Computed values

SrLa2F8 (C2/m, monoclinic) by r2SCAN → mean distance from La to its 8 nearest neighbours 2.418 Å
LaYSe4 (C2/m, monoclinic) by PBEsol → mean distance from La to its 8 nearest neighbours 3.161 Å, mean distance from Y to its 8 nearest neighbours 3.094 Å
LaY3Pd4O10 (Pm, monoclinic) by r2SCAN → mean distance from La to its 8 nearest neighbours 2.523 Å, mean distance from Y to its 8 nearest neighbours 2.443 Å
LaTaO4 (C2/c, monoclinic) by HSE06 → mean distance from La to its 8 nearest neighbours 2.508 Å